Calculated properties

crystal, symmetry, system, functional, remark, result, measured
chalcopyrite BCuS2, -, -, AFQMC on cohesion (against r2SCAN), -, AFQMC correction to the cohesive energy -0.02 eV per atom, -
V3(BO3)2, Pnnm, "double counting: following, bands: pbesol, kelvin: 600", PBEsol+DMFT at 600 K, -, magnetic-ion contribution to the states at the poorer edge of the DMFT gap (0 if there is no gap or a wide band sets it) 68 %, -
Cu4O3Sr, C2/m, -, DFT (r2SCAN), -, magnetization M 0.0 μ_B/atom, -
BeNi4Si7, P-43m, -, DFT (r2SCAN), -, theoretical density 4.85 g cm⁻³; energy relative to competing phases -12 meV per atom; cohesion energy 4.98 eV per atom; density of states at the Fermi energy 0.16 per eV per atom, -
BiMnNi2, P-3m1, -, r2SCAN+rVV10, -, formation energy per atom -0.1 eV per atom, -
LaCoO3, Pnma, "double counting: following, kelvin: 600", PBEsol+DMFT at 600 K, -, magnetic-ion contribution to the states at the poorer edge of the DMFT gap (0 if there is no gap or a wide band sets it) 71 %, -
Au2MnZr, P63/mmc, -, DFT (r2SCAN), -, theoretical density 11.87 g cm⁻³; energy relative to competing phases 91 meV per atom; cohesion energy 4.39 eV per atom; density of states at the Fermi energy 0.52 per eV per atom, -
Y5AsP3, R3m, -, "a learned potential, on a structure that the potential relaxed and DFT didn't", -, "MLIP-relaxed volume (no DFT relaxation) 24.48 A^3/atom; MLIP formation energy (MLIP-relaxed structure, no DFT relaxation) -1.596 eV per atom; MLP-predicted formation energy with respect to competing phases for a structure relaxed by the MLP only, without DFT 31 meV per atom", -
La2ScNi2PtC4, P21/c, -, DFT (r2SCAN), -, magnetization M 0.0 μ_B/atom, -
CuO8P2Sr2, C2/m, -, r2SCAN+U, -, bulk modulus 74 GPa, -
FeSiY, P4/nmm, -, DFT (r2SCAN), -, mean atomic volume 18 A^3/atom, -
Ga3Si7Sr2, C2/m, NM calculation, DFT (r2SCAN), -, formation energy per atom -0.2 eV per atom, -
Ba2GaO3, P-1, -, DFT (r2SCAN), -, formation energy per atom -2.5 eV per atom, -
delta-aluminum oxyhydroxide, Pmn21, -, DFT (r2SCAN), -, theoretical density 3.53 g cm⁻³; energy relative to competing phases 26 meV per atom; cohesion energy 5.37 eV per atom, density 3.533 g/cm³ (δ)
AuO6V3, Cmc21, -, r2SCAN+U, the magnetic order is undecided, magnetization M 0.3 μ_B/atom, -
Co2CuY, R-3m, -, DFT (PBEsol), -, bulk modulus 137 GPa, -
Br2I2RbTl, C2/c, -, GW (G0W0@r2SCAN), -, theoretical energy gap 3.5 eV, -
CuNiO4Pt, Imma, -, r2SCAN+U, -, mean atomic volume 11 A^3/atom, -
Sr6Ge, P21/m, -, DFT (r2SCAN), the magnetic order is undecided, maximum local moment m_max 0.09 μ_B; net magnetization 0.00 T; magnitude of the spin polarisation P at the Fermi energy 8 %, -
AgTa2Te6Y, P21/m, -, r2SCAN+rVV10, -, mean atomic volume 27 A^3/atom, -
ordered Fe2AlGe0.5Si0.5, P1, -, DFT (r2SCAN), -, theoretical density 6.39 g cm⁻³; energy relative to competing phases 81 meV per atom; cohesion energy 4.44 eV per atom; density of states at the Fermi energy 0.43 per eV per atom, -
As5CdCuSi3, P1, -, r2SCAN+rVV10, -, theoretical density 4.86 g cm⁻³; energy relative to competing phases 27 meV per atom; cohesion energy 3.63 eV per atom; density of states at the Fermi energy 0.02 per eV per atom, -
CuNa2O4Si, P42/m, -, r2SCAN+U, -, formation energy per atom -2.1 eV per atom, -
C2Sc5, R-3m, -, DFT (r2SCAN), -, mean atomic volume 19 A^3/atom, -
Ag3Ge5P6, I-43m, -, DFT (r2SCAN), -, magnetization M 0.0 μ_B/atom, -
Mo3N5SiSn, P1, -, r2SCAN+rVV10, -, theoretical density 6.45 g cm⁻³; energy relative to competing phases 36 meV per atom; cohesion energy 5.76 eV per atom; density of states at the Fermi energy 0.07 per eV per atom, -
O6Pb2Ti, Pca21, NM calculation, r2SCAN+rVV10, -, mean atomic volume 12 A^3/atom, -
ThTi6N2, P-421m, -, DFT (r2SCAN), -, formation energy per atom -0.9 eV per atom, -
Ba3P4Ru2, I4/mmm, -, DFT (r2SCAN), the magnetic order is undecided, magnetization M 0.1 μ_B/atom, -
CaFe2O4-type BaGd2O4, -, -, DFT (r2SCAN), -, G 57 GPa; elastic modulus 148 GPa, -
HoSnTi3, Pmma, -, DFT (r2SCAN), -, formation energy per atom -0.4 eV per atom, -
palladium(II) disulfate(12-31) surface, P63/m, -, r2SCAN+rVV10, perhaps lowered by a distortion, specific surface energy 0.3 J/m², -